compound; space group; measured; method; remark; E_f [eV per atom]
Hf₂ZrC₃; P2/m, No. 10; -; PET-OMat-S (machine-learned potential); -; -0.97
B2 MgAu; Pm3̄m, No. 221; -; GGA-PBEsol; -; -0.62
monoclinic InGaO₃; -; -; GGA-PBEsol; -; -1.81
W₂Mo; P3̄m1, No. 164; -; DFT-LDA; -; 0.00
AlBN₂; P3m1, No. 156; -; DFT-LDA; doubtful: it includes the strain energy of another functional's geometry; -1.27
TaNb₅N₆; P6̄2m, No. 189; -; PET-OMAD-S (machine-learned potential); -; -1.33
W₂MoS₃Se₃; Cm, No. 8; -; DFT-LDA; -; -0.85
Nb2Ti2CN3; I4/mmm; -; GGA-PBE; doubtful: it includes the strain energy of another functional's geometry; -1.37
Ti₂MoCo₂Si₃; Cmcm, No. 63; -; GGA-PBE; -; -0.70
pyrite-type nickel disulfide; -; formation enthalpy = -34 kcal/mol (298 K); GGA-PBEsol; -; -0.38
Al₈As₃PSb₄; R3m, No. 160; -; GGA-PBEsol; -; -0.24
CuIn₄; Ccce, No. 68; -; PET-OMAD-S (machine-learned potential); -; 0.02